When Va_Al in theta-alumina (space group C2/m, #12) (charge -2, spin 1/2, on the Al site with 4 O at a mean 1.77 Å, about Cs symmetry, nucleus: Al with 4 O at 1.73 to 1.77 Å, 3.18 Å from the atom with the most spin) is calculated with PBEsol on HSE06 geometries, the quadrupole coupling constant C_Q(²⁷Al) is -5.43 MHz and the atomic spin population (Voronoi partitioning) is 0.000 electrons.
We ran HSE06 on As_N in aluminum nitride (charge +3, spin 1/2, about C1 symmetry, nucleus: Al with 3 N at 1.83 to 1.84 Å and 1 As at 2.53 Å, 2.53 Å from the atom with the most spin) and found that its quadrupole coupling constant C_Q(²⁷Al) is 22.8 MHz, its asymmetry parameter η is 0.14, its atomic spin population (Voronoi partitioning) is 0.068 electrons, its p-projected spin magnetization within the atom's PAW sphere is 0.015 electrons and its integrated d spin density inside the atomic PAW sphere is 0.010 electrons.